Calculated properties

* clean Pt(111), butanethiol adsorbed, 1.07 nm² cell: transition-state theory on optB88-vdW//r2SCAN+rVV10 (remark: not checked against measurements; its electronic state is in doubt) Arrhenius desorption activation energy of the intact molecule at 250 °C 1.66 eV, log10 of the first-order rate constant for molecular desorption in s⁻¹ at 150 °C -1.9, log10 of the first-order rate constant for molecular desorption in s⁻¹ at 250 °C 2.0, log10 of the first-order rate constant for molecular desorption in s⁻¹ at 350 °C 4.5, log10 of the first-order rate constant for molecular desorption in s⁻¹ at 450 °C 6.3
* gas-phase DEA reaction VI2 + e⁻ → VI⁻ + I: ωB97M-V//ωB97X-D3(BJ) (remark: not checked against measurements; a ground state's spin is unsure) thermodynamic threshold (T = 0 K) 1.89 eV